Computed values

Formula & System & Method & Remark & net GPC (Ir, 200 °C) [atoms/nm²] \\
\hline
thermal ALD of Ir on Ir(111) from Ir(Me-amd)(CO)2, then NH3, then H2 & doses: 10 Pa for 2 s then 100 Pa for 10 s then 100 Pa for 10 s, with 5 s purges, Me-amd: N,N'-dimethylacetamidinate & a mean-field microkinetic model on r2SCAN+rVV10//rev-vdW-DF2 (worse than guessing on published processes) & this model missed its lab check; the model has no sink for the precursor's carbon, so any that stays limits growth; self-limited growth, with solid C favoured & 0.44 \\